crystal	symmetry	functional	remark	enthalpy of mixing ΔH$_{mix}$ from the P63/mmc end members PdTe and PdS [meV per atom]
rhombohedral Pd$_{6}$TeS$_{5}$	R32	DFT-LDA	doubtful: it includes the strain energy of another functional's geometry	33.29
Pd6Te5S	R32	DFT-LDA	doubtful: it includes the strain energy of another functional's geometry	27.09